When the ZnSnAsP (110) surface [I2_12_12_1] is calculated with band alignment (HSE06, as a correction to r2SCAN+rVV10), the lower of the HSE06 electron and hole injection barriers from CdTe is -0.39 eV, the HSE06 valence band offset (hole barrier) from CdTe at the most stable surface is -0.39 eV and the conduction-band discontinuity with respect to CdTe (HSE06 hybrid functional, lowest-energy surface) is 0.02 eV.